Computed values

ZrInSb2 (Amm2), Y dopant on a Zr site, 1 of 6 replaced | r²SCAN+rVV10 | substitution energy E_sub: -0.8 eV
ScIn (P4/mmm), Hf dopant on a Sc site, 1 of 16 replaced | r2SCAN meta-GGA | substitution energy E_sub: 0.8 eV
In5Al3P5As3 (P3m1), Te dopant on an As site (site 1 of 3), 1 of 9 replaced | DFT (PBEsol) | substitution energy E_sub: 0.8 eV
CeH2P2O6, La dopant on a Ce site in a sheet, 1 of 4 replaced | PET-OMat-S+D3(BJ) (machine-learned potential) | substitution energy E_sub: 1.0 eV